When AuAg₃La₂ (Pmm2) is calculated with SevenNet-0 (machine-learned potential), the atomic volume is 25.0 Å³ per atom.

We ran r2SCAN+rVV10 on Mo2GeSe6 (C2/m) and found that its heat of formation is -0.50 eV/atom.

When AlFeGe (Pnma) is calculated with WC, the magnetization M is 0.33 μB per atom.

We ran PBEsol on AlIn₂Mn₅ (I4/mmm) and found that its atomic volume is 13.8 Å³ per atom.